Q: What does r2SCAN meta-GGA give for K3Cu2MgF9 (P4/mmm)?
A: The net magnetization is 0.1 μ_B/atom.

Q: What does r2SCAN+rVV10 give for monoclinic La2GeSe (C2/c)?
A: The DOS at EF is 0.16 per eV per atom.